r2SCAN predicts that Ag5SbO4Te in P4/nmm has a V/N of 18.0 Å³/atom.
PBEsol predicts that rhombohedral BaTa$_2$As$_2$O$_{11}$ in R$\bar{3}$m has a frequency of the lowest Γ-point optical mode (negative values denote imaginary frequencies) of -72.82 cm^-1, an average high-frequency dielectric constant of 4.005, a static refractive index n(0) averaged over directions of 2.001 and a Δn (n$_e$ − n$_o$) of -0.109.
PBEsol predicts that monoclinic SrCaNi$_4$F$_{12}$ in C2/m (+2% equibiaxial strain in (001), other strain components zero) has a largest on-site spin moment of 1.696 Bohr magnetons and a mean in-plane stress σ$_∥$ (positive = tensile) of 3.269 GPa.
PET-MAD-S 1.6 (machine-learned potential) gives trigonal Ti$_2$Nb$_2$Cu$_3$ in P3m1 a V/N of 14.7 Å³/atom.